rearranged form of amorphous HfO2 with F, then modified (O replaced by 2 F: 5.0 per nm²), recoil ejection of HfF5 from the surface, kick along the outward normal to the group HfF5 as a whole with ligands that it shared with its neighbours, which has 2 Hf-F and 4 F-Hf bonds to the surface and whose Hf lies 1.82 Å below the highest atom, 1.19 nm² cell at 0 K | r2SCAN molecular dynamics (remark: not checked against measurements; a learned potential made the glass) | estimated outward kinetic energy of the ejected HfF₄ after a recoil of 12.35 eV: 3.33 eV | estimated outward kinetic energy of the ejected HfF₄ after a recoil of 20.54 eV: 8.61 eV